Simulation summary

r2SCAN+rVV10 run on InGa3Se4 (space group P3m1), +2% biaxial strain in the (0001) plane finished: hole effective mass mh* harmonically averaged over directions = 0.223 m_e, ΔE vs. the undeformed cell = 6.942 meV atom⁻¹, mean in-plane normal stress in the tension-positive convention = 2.089 GPa